r2SCAN+rVV10 run on Ir(001)/zircon-type ZrSiO4(101) (remark: this method failed a lab check: a work of adhesion's change between two substrates) finished: work of separation = 1.83 J/m², work of adhesion (at most twice the metal's surface energy) = 1.83 J/m², contact angle = 119 degrees
r2SCAN+rVV10 run on Fm-3m RbH(110)/P213 ZrOS(110) interface, lattice match 2 finished: work of separation = 1.36 J/m², shortest distance across = 1.97 Å, interface dipole = -3.34 eV
r2SCAN+rVV10 run on P42/mnm CrO2(110) on F-43m CdSe(110) (remark: this method failed a lab check: work of separation) finished: work of separation = 0.882 J/m²
r2SCAN+rVV10 run on Fm-3m AgBr(100)/Cmcm Ta3N5(001) interface finished: work of separation = 1.06 J/m², shortest distance across = 2.31 Å, interface dipole = 1.27 eV
r2SCAN+rVV10 run on Fm-3m SrF2(110)/I4mm BaSrTi2O6(110) [perovskite (100)] interface, lattice match 2 finished: work of separation = 1.37 J/m², shortest distance across = 2.01 Å, interface dipole = -1.14 eV
r2SCAN+rVV10 run on Fm-3m TiN(100) on Fm-3m MgO(100), fit 2 (remark: this method failed a lab check: work of separation) finished: work of separation = 0.551 J/m²
r2SCAN+rVV10 run on Pm-3m CoGa(110)/Fm-3m SrO(100) interface (remark: this method failed a lab check: work of separation) finished: work of separation = 0.781 J/m²
r2SCAN+rVV10 run on Fm-3m LiCl(100)/Fd-3m C(100) interface, lattice match 2 finished: work of separation = 0.254 J/m², shortest distance across = 3.31 Å, interface dipole = -0.103 eV